ScRhGe$_{2}$ (space group Pbam, No. 55); r2SCAN; net spin moment 0.0 μB per atom
YZnAl (space group P-3m1); LDA; net spin moment 0.0 μB per atom